Al3La2Si in Pmm2, orthorhombic
functional: r2SCAN+D3(BJ)
formation energy: -0.63 eV per atom